Calculated properties

LiZnP [P63/mmc] / DFT-r2SCAN / ΔE (half-Heusler) -113 meV atom⁻¹
CdNaAs [No. 189] / DFT-r2SCAN / ΔE (half-Heusler) -23 meV atom⁻¹